First-principles data

## single Ni adatom on a (1×1) Ni monolayer on Cu(111)
DFT (PBEsol) results
remark: the same calculation in r2SCAN+rVV10 missed its lab check on metal adatoms; the added element's arrangement is assumed
adsorption energy from the free atom (negative if bound): -4.287 eV